Calculated properties

With rev-vdW-DF2, we obtain for crystalline Ni₂(C₈H₂₀O₄Sb)₄ (molecular crystal, space group P-1, 1 formula unit per primitive cell) a mean Ni-O bond length of 2.078 Å, a shortest intermolecular Sb-H contact of 3.20 Å, a shortest intermolecular O-H contact of 2.43 Å and a shortest intermolecular H-H contact of 2.24 Å.